dimethylaluminum chloride on clean Co(0001), coverage 1.19 per nm², intact
functional: r2SCAN+rVV10
remark: partly dissociated, with a bond stretched by over 18%; at best metastable, as a reacted form is lower in r2SCAN+rVV10
closest bonding distance of adsorbate Cl to surface Co: 2.46 Å
closest bonding distance of adsorbate Al to surface Co: 2.38 Å
closest bonding distance of adsorbate C to surface Co: 2.11 Å
closest bonding distance of adsorbate H to surface Co: 1.84 Å
largest Al-C bond length change, adsorbed minus free molecule: 0.482 Å
largest Al-Cl bond length change, adsorbed minus free molecule: 0.269 Å